Fe on Ga's site with added H near the interface of Al2O3 on GaN(0001), 3.4 Å into the GaN from interface 1, the Ga face, (0001), of GaN against Al2O3
functional: DFT-HSE06
remark: one site in one model; this method missed its lab check
isotropic 57Fe hyperfine splitting constant of the atom bearing the most spin density, in the 0 charge state: -24.4 MHz

OH-terminated SiO2(101) (α-cristobalite, single silanols, 4.9 OH nm⁻²), etch step (*O)SnF3 + H2O(g) → *OH + SnF3(OH)(g) (H2O breaking the last Sn-O back bond; once the site has reacted with 2 HF; Sn in place of the reacting Si atom; the site also has a dative bond to *OH), 1.63 nm² cell
functional: r2SCAN+rVV10
remark: other bonds change too
highest occupied energy level of the slab relative to vacuum after the reaction step and removal of any gaseous product: -7.59 eV
lowest unoccupied eigenvalue of the reacted slab, referenced to the vacuum level, with no gas-phase products present: -1.25 eV
shift in the out-of-plane dipole per cell relative to the pre-step surface (positive toward vacuum, after reaction and loss of any volatile product): 1.12 e Å

o-HfO2 (space group Pca21, No. 29), silicon replacing hafnium adjacent to magnesium replacing hafnium, charge -3, spin 1/2, about C1 symmetry, nucleus: O with 1 Si at 1.67 Å, 1 Mg at 2.11 Å and 1 Hf at 2.14 Å, 1.67 Å from the atom with the most spin
functional: DFT-HSE06
remark: the electron may be partly the host's own
oxygen-17 hyperfine interaction tensor eigenvalue closest to zero: -32.5 MHz
¹⁷O HFC principal value A_ii (second largest in magnitude): -33.4 MHz
¹⁷O A-tensor eigenvalue of largest magnitude: -63.1 MHz
core contribution to the ¹⁷O Fermi contact term: 7.22 MHz

silicon vacancy (V_Si) in the vicinity of the Si(111)-Si3N4 interface, 4.6 Å into the Si from interface 1, at a site bonded to 4 Si
functional: DFT-HSE06
remark: one site in one model; a nearby site is lower; a lower state of another sort isn't counted; this method missed its lab check
thermodynamic transition level ε(+1/0) relative to the Si valence band maximum: 0.01 eV
E_CBM(Si) − ε(+1/0): 1.11 eV
+1/0 trap level above the valence band edge of amorphous Si3N4: 1.47 eV
trap level (+1/0) below E_C of a-Si3N4: 2.97 eV
thermodynamic transition level ε(0/-1) relative to the Si valence band maximum: 0.80 eV
E_CBM(Si) − ε(0/-1): 0.33 eV

AlH3Cl* + Cu* → AlH2Cl* + CuH* step on Al/Cu-terminated η2-phase CuAl(001) in the b < c < a axis setting
functional: harmonic transition-state theory on r2SCAN+rVV10//rev-vdW-DF2
remark: the same calculation in rev-vdW-DF2 missed its lab check on barriers; no saddle was found on the path
log10 of the forward rate constant in s⁻¹ at 200 °C, per site at unit coverages: 9.8
log10 of the forward rate constant in s⁻¹ at 300 °C, per site at unit coverages: 10.4
log10 of the forward rate constant in s⁻¹ at 400 °C, per site at unit coverages: 10.8
300 °C reverse rate constant per site at unit coverages, log10(k/s⁻¹): 6.6

F diffusion into the Co/Si-terminated CoSi2(110) surface, 1.2 F atoms/nm², from its most stable site on the surface to that up to 2.15 Å deep
functional: rev-vdW-DF2
remark: not checked against measurements
overall energy barrier without zero-point correction: 4.21 eV
ZPE(TS) − ZPE(IS): 0 eV
preexponential factor A at 300 °C: 1.5e+12 s⁻¹

OH/RuAl(110), Al/Ru-terminated surface, 1.01 nm² cell
functional: rev-vdW-DF2
remark: not checked against measurements
integral formation energy per adsorbate at 1.0 nm⁻², H2O(g)/H2(g) references: -0.80 eV
integral formation energy per adsorbate at 3.9 nm⁻², H2O(g)/H2(g) references: -0.81 eV
integral formation energy per adsorbate at 5.9 nm⁻², H2O(g)/H2(g) references: -0.80 eV
integral formation energy per adsorbate at 7.9 nm⁻², H2O(g)/H2(g) references: -0.73 eV
integral formation energy per adsorbate at 9.9 nm⁻², H2O(g)/H2(g) references: -0.70 eV

H/Ge(100)-(2×1) with H-Ge-Ge-H dimers, etch step (*Ge)2(*GeH)Ge(OH) + H2O(g) → (*Ge)(*GeH)Ge(OH)2 + *GeH (H2O breaking the Ge-Ge back bond), 1.28 nm² cell
functional: r2SCAN+rVV10
new Ge-O bond length in the product: 1.80 Å
new Ge-H bond length in the product: 1.54 Å

cubic NbC (space group Fm-3m, No. 225), bismuth diffusing by the vacancy mechanism, on Nb's site, paired with a vacancy of Nb, rich limits set by the pure elements or spontaneous vacancies, ignoring other compounds
functional: optB86b-vdW on r2SCAN geometries
remark: the same calculation in r2SCAN missed its lab check; an upper bound; diffusion in real samples may be far faster
E_a for diffusion, equilibrium c_v, Nb-rich: 6.90 eV
E_a for diffusion, equilibrium c_v, C-rich: 6.78 eV

C-type Sc2O3, interstitial helium atom, in the lowest form on its migration path
functional: DFT-r2SCAN
remark: not checked against measurements
lowest principal elastic dipole moment at charge 0 (positive sign: defect expands the lattice): 2.5 eV
middle principal value of the elastic dipole tensor P_ij at q = 0 (positive = expands the crystal): 3.1 eV
elastic dipole tensor, max. principal value (q = 0, > 0 for expansion): 3.1 eV

an extra Ni atom in amorphous GeO2, charge +2, mean over cells
functional: DD-PBE0 on r2SCAN geometries
remark: not checked against measurements; a learned potential made the glass
diffusion barrier for 10 Å of travel starting at the global-minimum site: 1.72 eV

the reaction CHC* → CH* + C* on Si/Ti-terminated C54-TiSi2(131) (axes a < b < c)
functional: r2SCAN+rVV10//rev-vdW-DF2
remark: the same calculation in rev-vdW-DF2 missed its lab check
reaction barrier measured from the adsorbed reactant: 1.41 eV

amorphous multicomponent oxide with In, Ga and Zn cations in a mole ratio of 10:1:1, O atom (bonded to 2 In and 1 Ga; 2.85 Å from the defect) at interstitial H (charge -1; as a hydroxyl; nearest metals In at 2.7 Å, In at 2.8 Å, In at 2.8 Å, In at 3.0 Å and In at 3.0 Å)
functional: LAK on r2SCAN geometries
remark: such values missed their lab check; a learned potential made the glass; metals trap two of the electrons, and in HSE06 such forms are almost never as stable as charge +1; includes a lasting rearrangement of the glass
C_Q (e²qQ/h) of ¹⁷O: 4.69 MHz

initially bare Cu(110), then modified (added Cl: 11.2 per nm²), recoil ejection of Cu from the surface, kick along the outward normal to the Cu atom, which has 3 Cu-Cu and 3 Cu-Cl bonds to the surface and lies 0.84 Å below the highest atom, 0.72 nm² cell at 0 K, one trajectory after a recoil of 4.862 eV, the departing fragment being the kicked atoms with any ligands that hung on them, less any that have broken away
functional: r2SCAN molecular dynamics
upward displacement of the departing fragment at t = 155.77 fs: 3.52 Å
upward displacement of the departing fragment at t = 200.43 fs: 4.00 Å
upward displacement of the departing fragment at t = 262.94 fs: 4.50 Å

Si0.5Ge0.5(100)-(2×1) at 1 ML H coverage (one H on each dimer atom), band of the C-H stretch of CH2 bonded to C and N (mixed with the symmetric C-H stretch of CH3 bonded to N; the lower in wavenumber of 2 such; 3 modes per cell) at the reacting site after the step Si-H* + Hf(NEtMe)4 → Si-Hf(NEtMe)3* + HNEtMe, 1.2 nm² cell
functional: DFT-PBEsol
remark: not checked against measurements; one random arrangement of the alloy; the product may have lower forms; rough, from few k-points
in-plane infrared intensity I_x + I_y per cell: 160 km/mol

Y- and Ta-codoped o-Hf0.5Zr0.5O2 (Pca2₁), Y at 6.25% and Ta at 6.25% of the cation sublattice, clamped to the polar phase's (001) plane at 0% biaxial strain, in its own lowest orientation, one quasi-random Hf14Zr14Y2Ta2O64 cell
functional: r2SCAN+rVV10
mean Y charge state from Bader partitioning, positive for electron loss: 2.25 e
mean Hf charge state from Bader partitioning, positive for electron loss: 2.73 e
mean Zr charge state from Bader partitioning, positive for electron loss: 2.69 e
mean Ta charge state from Bader partitioning, positive for electron loss: 3.04 e
mean O charge state from Bader partitioning, positive for electron loss: -1.35 e